Simulation summary

Calculations on the (10-12) surface plane of hexagonal Y5Ge3 (P63/mcm) with r²SCAN yield an E_surf of 1.2 J/m^2. With r2SCAN+rVV10, we obtain for the (10-10) surface plane of hexagonal La2Pd12P7 (P-6) an E_surf of 1.2 J/m^2. With r2SCAN+U+rVV10, we obtain for the (021) surface plane of orthorhombic Cu3ScO6 (Cmmm) an E_surf of 1.1 J/m^2. Calculations on the (101) surface of TiCoRh2 (P4/mmm) with r²SCAN yield an E_surf of 2.5 J/m^2.